DFT-r2SCAN gives CaLa2Cu2Be4 (Cmmm) a mass per unit volume of 4.57 g/cm³, an E_hull (compound itself excluded from the hull) of 254 meV per atom, an E_coh of 3.54 eV per atom and a Fermi-level density of states of 0.70 per eV per atom.
DFT-r2SCAN gives Hf2Zr2NbC4N (C2/m) a lowest zone-centre optical mode frequency of 132 cm^-1 and a maximum phonon frequency ω_max at the Gamma point (no NAC) of 661 cm^-1.
the study of a defect (r2SCAN+rVV10, against HSE06's band edges) gives As-site Ge in As4S4 (arsenic(II) sulfide) (C2/c) a formation energy of the defect with the Fermi level at mid-gap, under growth conditions that favour it of 0.86 eV.
DFT-r2SCAN predicts that a (10-10)-oriented surface of RbTaO3 (rubidium tantalate) (P63/mmc) (remark: may be polar) has a surface formation energy of 1.06 J/m^2.
DFT-HSE06 predicts that Ag2Al4AsPS4 (Pmc21) has a calculated smallest direct band-gap energy Eg,dir of 2.60 eV.
DFT-r2SCAN predicts that Ni5Be2Bi (P4/nmm) has a mass per unit volume of 8.64 g/cm³, an E_hull (compound itself excluded from the hull) of 49 meV per atom, an E_coh of 4.33 eV per atom and a Fermi-level density of states of 0.56 per eV per atom.
r2SCAN+rVV10 gives LaTh2ON3 (Pnma) a mass per unit volume of 9.34 g/cm³, an E_hull (compound itself excluded from the hull) of 69 meV per atom and an E_coh of 7.13 eV per atom.
r2SCAN+rVV10 predicts that Hf2O3Te (Pca21) has a compression modulus of 77 GPa.
DFT-HSE06 predicts that Ca3O(CO4) (Pnma) has a calculated smallest direct band-gap energy Eg,dir of 6.66 eV.
r2SCAN+rVV10 gives W4MoCrZn6Al12 (Pm) a magnetic moment per atom of 0.00 μB per atom.
DFT-r2SCAN predicts that Heusler Co2NbAl (Fm-3m) has a formation enthalpy of -0.46 eV per atom.
DFT-r2SCAN gives FeCo2Ni2 (I4/mmm) a formation enthalpy of -0.05 eV per atom.